{"compound": "ScTaCr4", "space_group": "F-43m, #216", "system": "substitutional Ti on the Sc site, 1-in-4 replacement", "method": "mBEEF", "density of electronic states g(E) within roughly 0.4 eV on either side of the Fermi level [states/eV per atom]": 0.626}
{"compound": "ZrIn2Ga", "space_group": "I4/mmm, #139", "system": "neutral Zr on the In site, supercell size: 36 atoms", "method": "r²SCAN+D3(BJ)-ATM", "density of electronic states g(E) within roughly 0.4 eV on either side of the Fermi level [states/eV per atom]": 0.340}